Q: What does transition-state theory on rev-vdW-DF2//r²SCAN+rVV10 (no better than guessing on published processes) give for the initial uptake of MoCl5 after the inhibitor butanethiol (100 Pa; a layer with a one-molecule gap in each cell wherever it stays) on MoO₃ (amorphous, OH: 4.1 nm⁻², Mo native oxide model) vs SiO₂ (amorphous, OH: 4.1 nm⁻²) (precursor supplied at 10 Pa) (remark: this method missed its lab check on sticking probabilities; first steps on ideal surfaces, not a film's selectivity; one patch of a glass that a learned potential made; the slab has a lower form; this approach missed its lab check on selectivity; uptake on SiO2 may be too low; uptake on oxidised Mo is rough)?
A: The log10 of the uptake rate on oxidised Mo over that on SiO2 (400 °C) is 0.3.